Simulation summary

Calculations on the reaction MoCl5 → MoCl4* + Cl* at a full inhibitor layer of (dimethylamino)trimethylsilane (bound by SiMe3(NMe2) → SiC3H9* + C2H6N*; 1.1 per nm²) on Ru(0001) with a (2×2) overlayer of 0.25 ML O in hcp hollow sites (A = 1.76 nm² per cell) with r²SCAN+rVV10 (remark: the inhibitors move aside, over an unknown barrier) yield a r‡(Mo–Cl) for the reacting atoms of 2.98 Å, a r‡(Mo–O) for the reacting atoms of 2.05 Å and a r‡(Cl–Ru) for the reacting atoms of 2.86 Å.